Relaxed structures from a DFT study of C on N's site next to Ca on Al's site in AlN (P63mc)

They can include metastable forms, forms that only their symmetry keeps from distorting, and reference structures, such as a clean host or a free molecule. Many lattices were held, and may come from another functional. Learned potentials proposed many of the starting structures, and made any amorphous part.

A supercell with the defect (35 Al, 1 C, 1 Ca and 35 N atoms, charge +4), relaxed in r2SCAN:
72
Lattice="-7.7678 -2.6908 -4.9789 7.7678 2.6908 -4.9789 4.6607 -8.0725 4.9789" pbc="T T T"
N -1.58 -0.879 -8.06
N 1.539 -0.909 -8.073
Al 0.018 -1.839 -7.49
N 1.527 -4.458 -5.586
N -1.553 -4.431 -5.634
N -3.12 -1.8 -5.615
N -0.02 -1.769 -5.603
N 3.088 -1.801 -5.579
N 4.676 0.872 -5.601
N 4.621 -4.506 -5.488
Al 4.672 -6.317 -4.969
Al -3.118 -3.585 -5.01
Al -0.018 -3.558 -5.002
Al 3.071 -3.571 -4.964
Al -1.591 -0.942 -4.984
Al 1.544 -0.893 -4.988
Al 4.63 -0.905 -5.004
Al 6.195 1.785 -4.996
N -0.865 -5.936 -3.471
N -4.684 -6.269 -3.078
N 4.727 -6.282 -3.09
N -3.107 -3.6 -3.109
N 3.103 -3.567 -3.083
N 0.005 -3.473 -3.088
N -1.575 -0.915 -3.114
N 1.557 -0.893 -3.09
N 4.673 -0.925 -3.132
N 7.742 -0.892 -3.122
C -1.776 -6.484 -2.983
N 6.176 -3.582 -2.98
Al 7.745 -4.57 -2.691
Ca 0.816 -7.195 -2.482
Al 6.312 -7.202 -2.507
Al -4.664 -4.474 -2.484
Al 4.606 -4.512 -2.509
Al -3.111 -1.803 -2.5
Al -0.004 -1.68 -2.49
Al 3.131 -1.729 -2.506
Al 6.199 -1.749 -2.541
Al 9.28 -1.678 -2.517
Al 4.646 0.813 -2.521
Al -1.54 -4.203 -2.413
Al 3.663 -7.446 -2.268
Al -3.385 -7.346 -2.333
Al 1.55 -3.986 -2.31
Al 9.323 -3.593 -0.768
N 7.786 -4.564 -0.727
N -1.559 -9.871 -0.606
N 3.074 -7.15 -0.576
N 6.181 -7.184 -0.628
N -1.561 -4.509 -0.602
N 1.555 -4.49 -0.564
N 4.658 -4.485 -0.6
N 10.895 -4.504 -0.613
Al 6.258 -3.572 -0.561
N -0.009 -1.794 -0.602
N 3.102 -1.802 -0.61
N 0.031 -7.146 -0.322
Al -0.008 -8.996 -0.023
Al -1.57 -6.291 0.042
Al 7.768 -6.328 -0.036
Al 4.703 -6.246 0.031
Al -0.038 -3.569 0.003
Al 3.155 -3.56 0.023
Al 1.553 -0.894 -0.018
Al 1.57 -6.24 0.15
N 7.793 -6.396 1.823
N 0.032 -9.039 1.857
N 4.662 -6.315 1.898
N 1.602 -6.244 2.081
Al 3.184 -7.262 2.455
Al 6.261 -7.169 2.483

A supercell with the defect (35 Al, 1 C, 1 Ca and 35 N atoms, charge +4), relaxed in HSE06:
72
Lattice="-7.7678 -2.6908 -4.9789 7.7678 2.6908 -4.9789 4.6607 -8.0725 4.9789" pbc="T T T"
N -1.58 -0.879 -8.059
N 1.536 -0.908 -8.074
Al 0.017 -1.842 -7.492
N 1.525 -4.459 -5.585
N -1.553 -4.436 -5.633
N -3.122 -1.801 -5.618
N -0.023 -1.769 -5.605
N 3.085 -1.8 -5.58
N 4.676 0.872 -5.601
N 4.623 -4.503 -5.493
Al 4.67 -6.316 -4.973
Al -3.118 -3.587 -5.011
Al -0.02 -3.559 -5.002
Al 3.069 -3.571 -4.968
Al -1.594 -0.942 -4.984
Al 1.541 -0.892 -4.99
Al 4.627 -0.905 -5.004
Al 6.195 1.786 -4.996
N -0.832 -5.945 -3.447
N -4.686 -6.267 -3.079
N 4.726 -6.284 -3.092
N -3.107 -3.6 -3.109
N 3.098 -3.569 -3.085
N 0.001 -3.467 -3.088
N -1.577 -0.912 -3.115
N 1.557 -0.893 -3.092
N 4.673 -0.928 -3.133
N 7.741 -0.894 -3.122
C -1.768 -6.475 -3.002
N 6.172 -3.583 -2.97
Al 7.747 -4.572 -2.701
Al 6.314 -7.201 -2.509
Al -4.666 -4.472 -2.485
Al 4.598 -4.516 -2.512
Al -3.111 -1.802 -2.498
Al -0.006 -1.675 -2.492
Al 3.131 -1.729 -2.508
Al 6.198 -1.747 -2.541
Al 9.281 -1.675 -2.515
Al 4.645 0.808 -2.526
Ca 0.828 -7.213 -2.447
Al -1.54 -4.191 -2.406
Al 3.678 -7.455 -2.263
Al -3.384 -7.341 -2.339
Al 1.545 -3.974 -2.309
Al 9.318 -3.594 -0.768
N 7.784 -4.566 -0.735
N -1.56 -9.871 -0.608
N 6.176 -7.185 -0.63
N 3.07 -7.15 -0.58
N -1.562 -4.508 -0.598
N 1.553 -4.49 -0.567
N 4.653 -4.486 -0.602
N 10.892 -4.503 -0.611
Al 6.254 -3.578 -0.59
N -0.01 -1.794 -0.603
N 3.101 -1.802 -0.612
N 0.031 -7.147 -0.298
Al -0.01 -9.001 -0.019
Al -1.572 -6.289 0.048
Al 7.767 -6.327 -0.036
Al 4.7 -6.246 0.032
Al -0.039 -3.569 0.004
Al 3.152 -3.559 0.022
Al 1.552 -0.893 -0.02
Al 1.572 -6.236 0.158
N 7.795 -6.398 1.821
N 0.034 -9.043 1.857
N 4.663 -6.312 1.899
N 1.605 -6.241 2.083
Al 3.186 -7.26 2.457
Al 6.263 -7.169 2.48

A supercell with the defect (35 Al, 1 C, 1 Ca and 35 N atoms, charge +4), relaxed in PBEsol:
72
Lattice="-7.7678 -2.6908 -4.9789 7.7678 2.6908 -4.9789 4.6607 -8.0725 4.9789" pbc="T T T"
N -1.586 -0.879 -8.06
N 1.533 -0.907 -8.074
Al 0.012 -1.84 -7.493
N 1.525 -4.454 -5.581
N -1.556 -4.431 -5.631
N -3.121 -1.801 -5.618
N -0.024 -1.766 -5.606
N 3.083 -1.799 -5.581
N 4.674 0.872 -5.599
N 4.622 -4.503 -5.485
Al 4.672 -6.316 -4.971
Al -3.122 -3.585 -5.012
Al -0.022 -3.555 -5.003
Al 3.071 -3.569 -4.966
Al -1.595 -0.94 -4.985
Al 1.54 -0.892 -4.991
Al 4.627 -0.907 -5.007
Al 6.193 1.784 -4.995
N -0.819 -5.944 -3.482
N -4.682 -6.265 -3.079
N 4.733 -6.278 -3.092
N -3.113 -3.602 -3.111
N 3.103 -3.568 -3.084
N -0.002 -3.474 -3.091
N -1.577 -0.914 -3.114
N 1.556 -0.891 -3.092
N 4.671 -0.929 -3.134
N 7.74 -0.894 -3.123
C -1.746 -6.478 -2.978
N 6.179 -3.583 -2.982
Al 7.747 -4.569 -2.691
Ca 0.835 -7.203 -2.47
Al 6.315 -7.199 -2.51
Al -4.669 -4.471 -2.486
Al 4.607 -4.51 -2.51
Al -3.11 -1.804 -2.499
Al 6.198 -1.752 -2.542
Al -0.005 -1.68 -2.489
Al 3.127 -1.731 -2.507
Al 9.282 -1.677 -2.515
Al 4.645 0.809 -2.524
Al -1.546 -4.21 -2.414
Al 3.675 -7.449 -2.263
Al -3.373 -7.335 -2.336
Al 1.546 -3.999 -2.316
N 7.785 -4.57 -0.729
Al 9.32 -3.592 -0.749
N -1.561 -9.872 -0.608
N 6.177 -7.183 -0.629
N 3.071 -7.148 -0.571
N -1.564 -4.512 -0.6
N 1.554 -4.491 -0.562
N 4.656 -4.484 -0.597
N 10.896 -4.504 -0.608
Al 6.258 -3.573 -0.55
N -0.012 -1.795 -0.601
N 3.098 -1.801 -0.611
N 0.033 -7.145 -0.336
Al -0.009 -8.996 -0.031
Al -1.569 -6.293 0.04
Al 7.766 -6.328 -0.034
Al 4.7 -6.245 0.033
Al -0.039 -3.571 -0.001
Al 3.151 -3.559 0.02
Al 1.55 -0.894 -0.02
Al 1.57 -6.238 0.155
N 0.037 -9.038 1.85
N 7.793 -6.383 1.829
N 4.666 -6.31 1.9
N 1.603 -6.241 2.083
Al 3.184 -7.258 2.458
Al 6.261 -7.167 2.482

A supercell with the defect (35 Al, 1 C, 1 Ca and 35 N atoms, charge +4), relaxed in RPBE:
72
Lattice="-7.7678 -2.6908 -4.9789 7.7678 2.6908 -4.9789 4.6607 -8.0725 4.9789" pbc="T T T"
N -1.587 -0.878 -8.06
N 1.532 -0.906 -8.075
Al 0.012 -1.843 -7.496
N 1.523 -4.456 -5.574
N -1.557 -4.431 -5.631
N -3.121 -1.802 -5.617
N -0.025 -1.765 -5.607
N 3.082 -1.8 -5.581
N 4.673 0.871 -5.6
N 4.622 -4.503 -5.485
Al 4.67 -6.315 -4.97
Al -3.124 -3.586 -5.013
Al -0.024 -3.554 -5.004
Al 3.071 -3.57 -4.966
Al -1.596 -0.939 -4.984
Al 1.539 -0.892 -4.992
Al 4.627 -0.908 -5.008
Al 6.192 1.783 -4.994
N -0.819 -5.94 -3.476
N -4.681 -6.265 -3.079
N 4.729 -6.277 -3.092
N -3.114 -3.603 -3.112
N 3.103 -3.572 -3.085
N -0.001 -3.473 -3.093
N -1.577 -0.914 -3.112
N 1.556 -0.889 -3.093
N 4.67 -0.929 -3.134
N 7.741 -0.897 -3.123
C -1.743 -6.479 -2.97
N 6.178 -3.585 -2.986
Al 7.746 -4.569 -2.684
Ca 0.87 -7.188 -2.496
Al 6.317 -7.196 -2.514
Al -4.67 -4.472 -2.486
Al 4.607 -4.512 -2.508
Al -3.111 -1.804 -2.501
Al 6.198 -1.754 -2.543
Al -0.005 -1.678 -2.489
Al 3.126 -1.733 -2.508
Al 9.283 -1.678 -2.513
Al 4.643 0.809 -2.523
Al -1.546 -4.207 -2.413
Al 3.692 -7.459 -2.253
Al -3.372 -7.335 -2.336
Al 1.546 -3.996 -2.316
N 7.785 -4.569 -0.72
Al 9.32 -3.591 -0.746
N -1.562 -9.87 -0.608
N 6.175 -7.183 -0.63
N 3.071 -7.147 -0.57
N -1.564 -4.513 -0.6
N 1.554 -4.495 -0.565
N 4.656 -4.483 -0.594
N 10.892 -4.504 -0.6
N -0.012 -1.795 -0.6
N 3.097 -1.802 -0.612
Al 6.256 -3.573 -0.546
N 0.033 -7.143 -0.356
Al -0.009 -8.99 -0.039
Al -1.567 -6.295 0.035
Al 7.765 -6.331 -0.031
Al 4.698 -6.244 0.035
Al -0.039 -3.574 -0.002
Al 3.149 -3.56 0.02
Al 1.55 -0.892 -0.021
Al 1.566 -6.241 0.152
N 0.037 -9.034 1.846
N 7.793 -6.376 1.83
N 4.667 -6.31 1.901
N 1.601 -6.242 2.08
Al 3.184 -7.258 2.46
Al 6.263 -7.164 2.483
